Calculated properties

Within DFT-PBEsol, Pb3SeTe2 (C2/m) (C2/m order) is found to have a ΔEf of -0.42 eV atom⁻¹. Within DFT-PBE, Pb3Sn (R3m) is found to have a θD^el of 119.5 K. TiZnTl2S4 (C2/m) (+3% shear strain between [100] and [010]) was studied in DFT-PBE, where its calculated energy gap equals 0.44 eV. Within WC, Ni2LaGe2 (I4/mmm) is found to have a density of states within about 0.2 eV of the Fermi energy of 0.821 states/eV per atom.